Simulation summary

Crystal  Space group  Case  Functional  Remark  Surface energy [J/m²]
NbAu2Zn3  P4/mmm  (110) surface, 8.1 Å film  r²SCAN+SOC  doubtful: it includes the strain energy of another functional's geometry  1.37